Simulation summary

1. Sc2BiSb (P3m1), 4 + 4 superlattice: hybrid DFT (HSE06) (remark: doubtful: differences from other cells or methods may come from unequal k-meshes, smearings or other settings) density of states within about 0.4 eV of the Fermi level 0.148 states/eV per atom